DFT results

| Crystal | Space group | Case | Functional | Remark | Result |
|---|---|---|---|---|---|
| a-InGaZnO (In:Ga:Zn = 2:3:1) | - | O atom (bonded to 3 In; 2.86 Å from the defect) at an O vacancy holding one H (charge +1; as H on metal; the missing O was bonded to 2 In, 1 Ga and 1 Zn; nearest metals Ga at 2.1 Å, In at 2.2 Å, Zn at 2.3 Å, In at 2.9 Å and Ga at 3.5 Å) | LAK on r²SCAN geometries | such values missed their lab check; a learned potential made the glass | quadrupole coupling C_Q of ¹⁷O 4.61 MHz |
| Si2N2O | Cmc21 | Cu_{Si} center, N↑ − N↓ equivalent to 4 μB at q = +1 and 3 μB at q = 0 | DD-r²SCAN | such values missed their lab check | relaxation energy (charge +1, from the geometry of charge 0) 0.94 eV; Huang Rhys factor (charge +1, from the geometry of charge 0) 15; effective phonon energy (charge +1, along the +1/0 configuration coordinate) 53 meV; relaxation energy (charge 0, from the geometry of charge +1) 1.00 eV; Huang Rhys factor (charge 0, from the geometry of charge +1) 14; effective phonon energy (charge 0, along the +1/0 configuration coordinate) 60 meV |
| the reaction SiH3CH3* → CH3* + SiH3* on Ni/Si-terminated NiSi(111) precovered with 2.6 PF3 per nm² | - | 1.16 nm² cell | RPBE//rev-vdW-DF2 | the reactant is unbound in this method, so this means little | activation barrier from the adsorbed reactant 1.84 eV |
| near-interfacial V_O defect (neighbor substitution: 2 Hf → 2 La) in the all-amorphous HfO2/SiO2 heterostructure | - | 1.2 angstroms inside the HfO2 (amorphous) from interface 1 | TASK | one site in one model; a nearby site is lower; a lower state of another sort isn't counted; the same calculation in HSE06 missed its lab check | transition level above valence band of amorphous HfO2 (0/-1) 3.39 eV |